ordered HfTa0.5Nb2.5 in I4/mmm by r2SCAN => density of states at the Fermi level 1.42 per eV per atom
CeGe2O6 in C2/c by r2SCAN => minimum germanium–oxygen bond distance d_min 1.74 Å, minimum cerium–oxygen bond distance d_min 2.12 Å
Co4Fe3Ir in P4/mmm by r2SCAN => mean imaginary part of the interband dielectric function from 800 to 2500 nm 33
Hf4AuC3 in P63/mmc by r2SCAN => E_form -0.96 eV/atom